* amorphous InGaZnO4 of low density (5.53 g/cm³), O atom (bonded to 2 Ga and 1 Zn; 3.27 Å from the defect) at an O vacancy (charge +2; the missing O was bonded to 1 In, 1 Ga and 2 Zn; nearest metals Ga at 2.4 Å, In at 2.5 Å, Zn at 2.5 Å, Zn at 2.8 Å and Ga at 3.2 Å): LAK on r2SCAN geometries (remark: such values missed their lab check; a learned potential made the glass) C_Q (e²qQ/h) of ¹⁷O 4.32 MHz